Simulation summary

formula	method	remark	ruthenium vacancy formation energy [eV]	SIA formation energy of Ru [eV]
self-diffusion along the boundary of an hcp Ru (10-11)[1-210] symmetric tilt bicrystal	DFT-PBEsol	the same calculation in r2SCAN missed its lab check	2.15	5.86